Simulation summary

DD-RSH-CAM gives Al-site Cd in wurtzite aluminum nitride (remark: this method missed its lab check on levels) an E_ZPL (electron capture, initial charge 0) of 4.81 eV, a relaxation energy E_rel (electron capture, initial charge 0) of 0.75 eV, an average vibrational quantum for electron capture by a centre of charge 0 of 76 meV, a Huang–Rhys factor (lower bound) for electron capture in the 0 charge state of 9.8, a classical activation energy for non-radiative electron capture by a centre of charge 0 of 5.54 eV and an Eem (radiative e⁻ capture, initial charge 0) of 4.06 eV.
HSE06 hybrid DFT gives Al-site Na in cubic aluminum antimonide (remark: may be too deep) an E_ZPL (electron capture, initial charge -1) of 1.04 eV, a relaxation energy E_rel (electron capture, initial charge -1) of 0.22 eV, an average vibrational quantum for electron capture by a centre of charge -1 of 24 meV, a classical activation energy for non-radiative electron capture by a centre of charge -1 of 0.77 eV, an Eem (radiative e⁻ capture, initial charge -1) of 0.82 eV and a full width at half maximum of the emission band at 300 K for electron capture at charge -1 of 0.26 eV.